r²SCAN run on trigonal TiGaO3 [P-31m, no. 162] finished: ρ_calc = 4.11 g/cm3, decomposition energy (negative if stable) = 36 meV/atom, cohesive energy (E_coh) = 5.88 eV per atom
r²SCAN run on tetragonal La8Ge5Se [I-4, no. 82] finished: ρ_calc = 6.33 g/cm3, decomposition energy (negative if stable) = 27 meV/atom, cohesive energy (E_coh) = 4.93 eV per atom, DOS(EF) = 1.03 per eV per atom
r²SCAN run on monoclinic Ta3Nd2Si4 [P21/c, no. 14] finished: ρ_calc = 9.35 g/cm3, decomposition energy (negative if stable) = 32 meV/atom, DOS(EF) = 0.47 per eV per atom
r²SCAN run on tetragonal Ru8Fe [I4/mmm, no. 139] finished: ρ_calc = 11.86 g/cm3, decomposition energy (negative if stable) = 131 meV/atom, cohesive energy (E_coh) = 5.98 eV per atom, DOS(EF) = 0.96 per eV per atom
r²SCAN+rVV10 run on tetragonal Bi2Sr5O2 [P4/mmm, no. 123] finished: ρ_calc = 5.75 g/cm3, decomposition energy (negative if stable) = 61 meV/atom, cohesive energy (E_coh) = 4.25 eV per atom
r²SCAN run on η-carbide Fe6W6C finished: ρ_calc = 14.40 g/cm3, decomposition energy (negative if stable) = 76 meV/atom, cohesive energy (E_coh) = 6.37 eV per atom, DOS(EF) = 0.59 per eV per atom
r²SCAN+rVV10 run on orthorhombic BiSn2Na2 [Cmmm, no. 65] finished: ρ_calc = 6.09 g/cm3, decomposition energy (negative if stable) = 32 meV/atom, cohesive energy (E_coh) = 2.59 eV per atom, DOS(EF) = 0.41 per eV per atom
optB86b-vdW run on hexagonal dihafnium sulfide [P63/mmc, no. 194] finished: ρ_calc = 11.24 g/cm3, decomposition energy (negative if stable) = -16 meV/atom, DOS(EF) = 0.43 per eV per atom [expt.: density 11 g/cm³ (x-ray)]